Task: estimate the DD-PBE0 on HSE06 geometries result for Hg on In's site in bixbyite In2O3 (Ia-3) (charge 0, spin 1/2, on the In site with 6 O at a mean 2.19 Å, about C2 symmetry, nucleus: In with 6 O at 2.14 to 2.23 Å, 4.35 Å from the atom with the most spin, mean of 2 alike).
Answer: ¹¹⁵In nuclear quadrupole coupling constant -138 MHz and Voronoi spin population of the atom -0.002 electrons